First-principles data

## orthorhombic perovskite lanthanum orthochromite(100) surface, terminated by 2 O, with La beneath
r2SCAN+U results
outer atoms move out from slab middle (O): -0.27 Å

## tetragonal Cu4TiTe4(101) surface (I-42m, #121), terminated by half a plane of Cu, with Te beneath
r2SCAN results
outer atoms move out from slab middle (Cu): -0.38 Å

## orthorhombic CaAuIn(001) surface (Pnma, #62), Ca-terminated, with Au beneath
r2SCAN results
outer atoms move out from slab middle (Ca): -0.12 Å

## β-cadmium diphosphide(101) surface, CdP-terminated, with P beneath
r2SCAN results
outer atoms move out from slab middle (Cd): -0.68 Å
outer atoms move out from slab middle (P): 0.00 Å

## monoclinic SnSiS3(100) surface (P2_1/c, #14), terminated by half a plane of S, with Si beneath
r2SCAN+rVV10 results
outer atoms move out from slab middle (S): 0.06 Å

## LaZnPO (P4/nmm), (101) surface, ending in P over ZnO
r2SCAN results
outer atoms move out from slab middle (P): -0.09 Å

## trigonal yttrium hypocarbide(0001) surface (P-3m1, #164), Y-terminated, with C beneath
r2SCAN+rVV10 results
outer atoms move out from slab middle (Y): -0.09 Å

## orthorhombic TmRuB2(100) surface (Pnma, #62), Ru-terminated, with 2 B beneath
r2SCAN results
outer atoms move out from slab middle (Ru): -0.16 Å

## SnTe (Pnma), (001) surface, ending in Sn over Te
r2SCAN+rVV10 results
outer atoms move out from slab middle (Sn): -0.44 Å

## monoclinic RhZn13(001) surface (C2/m, #12), terminated by half a plane of Zn, with Zn and 2 Zn beneath
r2SCAN results
outer atoms move out from slab middle (Zn): -0.94 Å

## Laves phase U2Fe3Ge(10-10) surface (P6_3/mmc, #194), terminated by half a plane of Ge, with 2 Fe beneath
r2SCAN results
outer atoms move out from slab middle (Ge): -0.08 Å

## SmRhZn (Pnma), (001) surface, ending in Sm over Rh
r2SCAN results
outer atoms move out from slab middle (Sm): -0.13 Å

## Ba2Ge2Te5 (Pna21), (010) surface, ending in Te over GeTe, Te and Te
r2SCAN+rVV10 results
outer atoms move out from slab middle (Te): 0.11 Å

## rhombohedral Mo3S3I(11-20) surface (R-3, #148), S-terminated, with MoS beneath
r2SCAN results
outer atoms move out from slab middle (S): -0.01 Å

## monoclinic Ta12O29(001) surface (C2/m, #12), terminated by 2 O, with O, 2 O and 3 Ta beneath
r2SCAN results
outer atoms move out from slab middle (O): -0.12 Å

## tetragonal NdMnGeH(001) surface (P4/nmm, #129), terminated by half a plane of H, with Nd beneath
r2SCAN results
outer atoms move out from slab middle (H): -0.14 Å

## ScPSe2S2 (P-1), (011) surface, ending in Se over S, P and Sc
r2SCAN+rVV10 results
outer atoms move out from slab middle (Se): -0.44 Å

## Bi3PtO7 (C2221), (010) surface, ending in half a plane of O over 2 Bi, half a plane of O and 4 O
r2SCAN results
outer atoms move out from slab middle (O): -0.46 Å

## monoclinic FeP3O11(11-1) surface (C2/c, #15), O-terminated, with half a plane of O, O, P, half a plane of O, O, O and P beneath
r2SCAN+U results
outer atoms move out from slab middle (O): 0.05 Å

## Tl2Hg3S4 (C2/c), (20-1) surface, ending in Tl over S, Hg, Tl, HgS2 and S
r2SCAN+rVV10 results
outer atoms move out from slab middle (Tl): -3.56 Å

## trigonal Ir3Si2(10-10) surface (P-3m1, #164), terminated by half a plane of Ir, with IrSi beneath
r2SCAN results
outer atoms move out from slab middle (Ir): -0.28 Å

## monoclinic Sr2Pt2In(110) surface (C2/c, #15), terminated by half a plane of Sr, with Pt beneath
r2SCAN results
outer atoms move out from slab middle (Sr): -0.18 Å

## orthorhombic NdGeSi(013) surface (Imma, #74), Si-terminated, with Ge beneath
r2SCAN results
outer atoms move out from slab middle (Si): -0.27 Å

## monoclinic TlTi5Se8(100) surface (C2/m, #12), Se-terminated, with Ti beneath
r2SCAN results
outer atoms move out from slab middle (Se): 0.11 Å